Task: estimate the PET-OMat-S (machine-learned potential) result for La₃YBi₃Sb (No. 38).
Answer: incompressibility 49 GPa

Q: What does DFT (r2SCAN) give for ordered Mg₇In₀.₅Ga₀.₅ (No. 123) (remark: doubtful)?
A: The mean density of states in a window of roughly ±0.4 eV centred on EF is 0.347 states/eV per atom.

Task: estimate the DFT (r2SCAN) result for CoPd₄Ni₄ (No. 139).
Answer: average volume per atom 12.8 A^3/atom

Task: estimate the DFT (r2SCAN) result for thallium aluminum molybdate (No. 164).
Answer: lattice constant a 5.566 Å and unit-cell parameter c 7.362 Å